DFT results

1. gas-phase reaction BH2Br → BHBr + H: a collision-limit estimate on ωB97M(2)//PBE0-D3(BJ) (remark: not checked against measurements) log₁₀ of the upper-bound high-pressure-limit rate coefficient in s⁻¹ at 200 °C -31.4, log₁₀ of the upper-bound high-pressure-limit rate coefficient in s⁻¹ at 300 °C -22.9, log₁₀ of the upper-bound high-pressure-limit rate coefficient in s⁻¹ at 400 °C -17.0
2. the gas-phase dissociative ionization e⁻ + WCl5(SMe) → WCl4(SMe) + Cl⁺ + 2 e⁻: B2GP-PLYP-D3(BJ)//ωB97X-D3(BJ) (remark: not checked against measurements) thermodynamic threshold energy at 0 K 14.98 eV
3. the gas-phase reaction [WOCl4]2 → 2 WOCl4: ωB97M(2)//PBE0-D3(BJ) (remark: not checked against measurements) Δ$_{diss}$H(298 K) 53.2 kJ/mol
4. silver (Ag) in Fm$\bar{3}$m, no. 225, free-standing [100] NW (diameter 0.87 nm), 14 atoms per repeat, 300 K, current along the wire: PBEsol on rescaled r2SCAN geometries (remark: not checked against measurements) ballistic conductance 6.77 G₀, Sharvin conductance per unit cross section G$_{Sh}$/A 0.913 ×10¹⁵ S/m², Sharvin conductance per unit area relative to the bulk value 1.05, electrical conductivity normalized to the bulk value for the same constant relaxation time 0.775
5. anatase TiO$_2$:Al,H (1 Al replacing Ti, 1 interstitial H, 8-formula-unit cell), lowest arrangement found, stress-free, space group P1, the ideal anatase cell's axes a ≤ b: PBEsol (remark: the same calculation in PBEsol on the r2SCAN+rVV10 structure missed its lab check) ε$_∞$ along a 6.35, bb component of the electronic dielectric tensor 6.19, high-frequency relative permittivity parallel to the c axis 5.67
6. α-cristobalite SiO$_2$(101) surface with 4.9 Si-H groups per nm², reaction Si-H* + MoOCl4 → Si-Cl* + MoHOCl3, 1.63 nm² cell, gas at 10 Pa: transition-state theory on HSE06-D3(BJ)//r2SCAN+rVV10 (remark: r2SCAN+rVV10 missed its lab check on sticking probabilities) log₁₀ of the net reaction rate per surface site (s⁻¹) at 150 °C, side reactions ignored -6.6, log₁₀ of the net reaction rate per surface site (s⁻¹) at 250 °C, side reactions ignored -5.5, log₁₀ of the net reaction rate per surface site (s⁻¹) at 350 °C, side reactions ignored -4.7, log₁₀ of the net reaction rate per surface site (s⁻¹) at 450 °C, side reactions ignored -4.1
7. *HCO → *CO + *H on t-MoSi$_2$(112) (tetragonal phase, Si-terminated): harmonic transition-state theory on rev-vdW-DF2 (remark: this method missed its lab check on barriers) lg(k$_{fwd}$/s⁻¹) at 200 °C 3.6, lg(k$_{fwd}$/s⁻¹) at 300 °C 5.6, lg(k$_{fwd}$/s⁻¹) at 400 °C 6.9, 300 °C reverse rate constant per site at unit coverages, log10(k/s⁻¹) 5.2
8. NiScGe in Pnma, no. 62, r2SCAN structure, axes b < a < c: r2SCAN + Boltzmann transport with a constant mean free path (remark: this method missed its lab check; so anisotropic that a polycrystal's value can lie far from the mean) 295 K Hall concentration (unsigned, from the mean Hall coefficient) 2.21 ×10²² cm⁻³, μ$_{Hall}$/ℓ (T = 295 K, MFP ℓ in nm) 1.69 cm2/V·s
9. the gas-phase dissociation MoCl(CO) → Mo(CO) + Cl: CCSD(T)//ωB97X-D3(BJ) (remark: not checked against measurements) bond strength (BDE, 0 K) 4.82 eV
10. bare (001)-oriented monoclinic HfO$_2$ surface, ordered monolayer of the carboxylic acid C3H6O2 (R-COOH → RCOO* + H*, R = ethyl, H* on a surface anion), 3.79 molecules per nm², 1 per cell: rev-vdW-DF2 (remark: not checked against measurements; includes a rearrangement of the surface) per-molecule reaction energy ΔE$_r$ (from the uncoated surface and gaseous reactant, ΔE$_r$ < 0 favorable) -2.48 eV, area-normalised energy of reaction between the uncoated substrate and the vapour (negative when exothermic) -9.4 eV/nm²
11. Mo5Si3 in I4/mcm, randomly placed Mo vacancies, 6.2 per 100 lattice sites, or 10% of the Mo sites: PBEsol typical nearest-neighbor distance d(Si–Si) 3.19 angstrom, typical interatomic distance from silicon to the closest molybdenum atom 2.50 angstrom, typical nearest-neighbor distance d(Mo–Mo) 2.68 angstrom
12. initially bare Si0.5Ge0.5(100), with buckled dimers (p(2×2)), after adsorbing 4.9 F per nm², removal of one surface atom as SiF3(g), 1.23 nm² cell: HSE06//r2SCAN+rVV10 (remark: not checked against measurements; a rebuilt layer, which a real surface needn't reach; an upper bound; one random arrangement of the alloy) energy of removal at the most favourable site found, using surface ligands where any are needed 2.68 eV
13. an adlayer of NH on N-terminated ε-TaN(10-11), 1.12 nm² cell: r2SCAN+rVV10//rev-vdW-DF2 (remark: not checked against measurements; the surface itself rearranges; lies above a mixture of thinner and denser layers in rev-vdW-DF2) average formation energy per adsorbate with respect to NH$_3$ and H$_2$ gases, 10.7 adsorbates/nm² -0.04 eV
14. rutile TiO2 with 1 La for Ti and 1 Sb for Ti in 8 formula units, lowest arrangement found, stress-free, space group C2, the ideal rutile cell's axes a ≤ b: LDA (remark: the same calculation in r2SCAN+rVV10 missed its lab check; the rutile cell is partly reconstructed; functionals give different forms of the rutile cell; the cell is polar, so this may be a frozen ferroelectric's response; undoped rutile TiO2 comes out much too soft) soft-mode frequency (E ∥ a) 244 cm⁻¹, soft-mode frequency (E ∥ b) 244 cm⁻¹, soft-mode frequency along the c axis 53 cm⁻¹, fraction of the a-axis ionic permittivity due to the soft mode 0.24, proportion of the ionic dielectric response along b arising from the soft phonon 0.24, soft-mode fraction of the ionic dielectric tensor component ε$_{ion}$,cc 0.41
15. Mn + Br system (two neutral atoms in free space), lowest electronic state found, relative to the separate atoms: scalar-relativistic MP2 (remark: not checked against measurements) interaction potential at an internuclear distance of 0.4 Å 2782.0 eV, interaction potential at an internuclear distance of 0.45 Å 1951.3 eV, interaction potential at an internuclear distance of 0.5 Å 1417.2 eV, interaction potential at an internuclear distance of 0.6 Å 806.9 eV, interaction potential at an internuclear distance of 0.7 Å 482.2 eV, interaction potential at an internuclear distance of 0.8 Å 292.3 eV
16. Re2Al in I4/mmm, 0.2 at.% excess Re: r2SCAN + transition-state theory with an assumed prefactor (remark: this method missed its lab check on diffusion in compounds; the path's top is no true saddle, so the barrier is a little low; a lower path may exist) activation energy for net-transport (non-tracer) diffusion of Re in the basal plane at 300 °C 5.31 eV, log10[D_Re (cm² s⁻¹)] for net mass transport, not tracer diffusion, at 100 °C, ⊥ c -71.2, log10[D_Re (cm² s⁻¹)] for net mass transport, not tracer diffusion, at 300 °C, ⊥ c -46.2, log10[D_Re (cm² s⁻¹)] for net mass transport, not tracer diffusion, at 400 °C, ⊥ c -39.3, pre-exponential factor of the net-transport (non-tracer) diffusion coefficient of Re in the basal plane 3 cm²/s, ΔV* for Re diffusion ⊥ c (net transport, not tracer) 1.06 atomic volumes
17. gaseous Ti(NH2)3, name: triamidotitanium: ωB97X-D3(BJ) centre-to-ligand Ti–N distance 1.915 angstrom, bond angle ∠(N–Ti–N) 120 degrees
18. Ga2O3 in C2/m, cleavage on the (-111) plane, β-gallia-type structure, axes b < c < a, β = 104°, cut between atomic planes 0.30 Å apart, with O outermost on both sides: r2SCAN+rVV10 on r2SCAN geometries (remark: not checked against measurements) relaxed cleavage energy (sum over both faces, 1×1 cell) 3.51 J/m², ideal work of separation W$_{sep}$ to create two unrelaxed surfaces 4.72 J/m², maximum traction under rigid separation (estimated at the r2SCAN peak-traction opening) 35.3 GPa
19. a-InGaZnO$_4$ model prepared by cooling at 270 K/ps, O atom (neighbours Ga at 1.78 Å (which has 3 O), Ga at 1.90 Å (4 O), In at 2.26 Å (5 O); 2.83 Å from the defect) at an O vacancy (charge +2; the missing O was bonded to 1 In, 1 Ga and 2 Zn; nearest metals In at 2.2 Å, Ga at 2.4 Å, Zn at 2.4 Å, Zn at 2.5 Å and In at 3.6 Å): r2SCAN with a full core hole (remark: such values missed their lab check; a learned potential made the glass) chemical shift of the O K absorption edge onset vs. the same atom with the defect absent -1.18 eV, defect-induced shift of the same atom's O K-edge absorption centroid -0.16 eV
20. polar orthorhombic (Pca21) HfO$_2$ with Y on 6.25% of the cation sites and Ta on 6.25% of the cation sites, stress-free, one quasi-random Hf28Y2Ta2O64 cell, uniform polarization reversal with the polar and spacer layers swapping roles: r2SCAN+rVV10 mean anion displacement relative to the cations 0.571 angstrom, effective charge per anion over the polarization reversal path -1.95 e
21. Si$_{36}$N$_{22}$C$_{28}$H$_{54}$ model of a-SiCN:H at 39 at% H, one Xe atom, at one cell's bottleneck, in a ring of 13 Si, 10 C and 3 N atoms, centred 1.63 Å from the nearest atom of the undisturbed glass, closest contact Xe to H 2.60 Å, at the transition state: r2SCAN+rVV10 (remark: the glass is a bond-switching model) atoms-in-molecules (AIM) charge on xenon 0.04 e, Δr$_{max}$ of the host atoms 1.55 angstrom, strain energy stored in the glass 0.78 eV
22. gas-phase reaction SbH2(OiPr) → SbH2 + OiPr: a collision-limit estimate on ωB97M-V//PBE0-D3(BJ) (remark: not checked against measurements) log₁₀ of the upper-bound high-pressure-limit rate coefficient in s⁻¹ at 200 °C -11.3, log₁₀ of the upper-bound high-pressure-limit rate coefficient in s⁻¹ at 300 °C -6.1, log₁₀ of the upper-bound high-pressure-limit rate coefficient in s⁻¹ at 400 °C -2.5
23. aqueous cleavage of the Si-O bond of Si(CH3)3-OSiH3 (a cluster model of a low-k organosilicate) by HO2⁻ (keeping its O-O bond), 3 further explicit waters, etchant at 1 mol/L, associative path: ωB97M-V/SMD//B3LYP-D4 (remark: this method missed its lab check; the change with temperature is unreliable) Gibbs free energy barrier at 80 °C (largest rise from the reactants or any preceding minimum) 69.3 kJ/mol, log10(k$_{Eyring}$/s⁻¹) per bond at 80 °C with 1 mol/L etchant 2.6
24. MoP (10$\bar{1}$2) twin boundary (WC type): r²SCAN closest Mo-Mo approach 2.91 angstrom, nearest-neighbour Mo–P spacing (minimum) 2.36 angstrom, closest P-P approach 2.84 angstrom